| Crystal | Symmetry | Case | Functional | Work function φ [eV] |
|---|---|---|---|---|
| Zr2TaFe | P4mm | (110) surface, 8.8 Å film | DFT (r2SCAN) | 3.97 |
| Pt2CuAl | I4/mmm, tetragonal | (100) surface, 6.0 Å film | hybrid DFT (HSE06) | 4.93 |